First-principles data

A surface Al atom (bonded to 4 O, and to F of the adsorbate; 2.4 Å below the adsorbate-free surface's top heavy atom) beside intact adsorbed HF on pristine surface of amorphous Al2O3 (areal coverage of 0.90 per square nanometer) was studied in HSE06 ΔSCF on r²SCAN+rVV10 geometries (remark: its lab check passed, but had no case like this; one small patch, and a learned potential made the glass; its calibration, in a metal, may not carry over; at best metastable, as a reacted form is lower), where its aluminum 2p3/2 ionisation energy referred to the adsorbate-free surface's vacuum level after calibration against a single measured line equals 80.57 eV.